compound & case & method & remark & result \\
\hline
glassy SiO$_2$ of low density & reaction Si-O + H2 → Si-H + H-O of one molecule with one Si-O bond, at one 1.62 Å bond picked for a low transition state, with the attacked Si bonded to 4 O, and the leaving O to 2 Si at an angle of 129° to the bond, with the molecule beside it, before it reacts & r²SCAN+rVV10 & the glass is a bond-switching model & net atomic charge on the attacked Si (Bader) 3.26 e; q$_{Bader}$(leaving O) -1.63 e; atoms-in-molecules (AIM) net charge of the molecule's attacking hydrogen 0.00 e; net Bader charge on the transferring H 0.00 e \\
a-Si$_2$N$_2$O & reaction Si-N + CH3OH → Si-OCH3 + H-N of one molecule with one Si-N bond, at one 1.69 Å bond picked as typical, with the attacked Si bonded to 1 O and 3 N, and the leaving N to 3 Si at angles of 90° and 156° to the bond, in the product & r²SCAN+rVV10 & a learned potential made the glass; other bonds change too; the attacked bond doesn't fully break & net atomic charge on the attacked Si (Bader) 3.15 e; q$_{Bader}$(leaving N) -2.06 e; Bader charge of the oxygen from the molecule -1.41 e; net Bader charge on the transferring H 0.47 e \\
a-SiC:H with 42 at.% H (modeled as Si$_{40}$C$_{44}$H$_{60}$) & reaction Si-CH3 + HBr → Si-Br + CH4 of one molecule with one Si-CH3 bond, at one 1.87 Å bond picked for a low transition state, with the attacked Si bonded to 1 H and 3 C, and the leaving C to 3 H and 1 Si at angles of 107°, 112° and 114° to the bond, at the transition state & r²SCAN+rVV10 & the glass is a bond-switching model; a higher saddle may lie on the way & net atomic charge on the attacked Si (Bader) 2.65 e; q$_{Bader}$(leaving C) -0.54 e; Bader charge of the bromine from the molecule -0.65 e; net Bader charge on the transferring H 0.23 e \\